Compound	Theory	Remark	Calculated direct band gap [eV]
Heusler AlRu2Nb	HISS	doubtful	0.954